r2SCAN+rVV10 gives the etch step (*Si)3Si• + CH3Cl(g) → (*Si)3SiCl + CH3(g) (the dangling bond taking Cl from CH3Cl) on H/Si(111) at a coverage of one H on every top-layer Si atom (1.15 nm² cell) a new Si-Cl bond length in the product of 2.09 angstrom.